Simulation summary

a single Ir adatom on Au(111) under 3% of biaxial compression
functional: r2SCAN+rVV10
remark: functionals disagree on its spin
nearest Au neighbor distance at the minimum-energy binding site: 2.55 Å
perpendicular height over the clean surface's highest atom, in the most favorable site: 1.79 Å
Bader partial charge at the energetically preferred site: 0.01 e
adatom local spin magnetic moment, magnitude, by Hirshfeld analysis at the energetically most favorable site: 1.07 μ_B